Calculated properties

Li3NaCsCl5 (No. 6) / PBEsol (remark: without LO-TO splitting) / highest phonon wavenumber at q = 0 (without LO–TO splitting) 405 cm^-1
defect chalcopyrite Al2HgS4 / r²SCAN / hydrostatic piezoelectric strain constant 0.0 pC/N / maximum shear piezoelectric coefficient 12.4 pC/N / maximum thickness-shear electromechanical coupling coefficient k² 5.2 %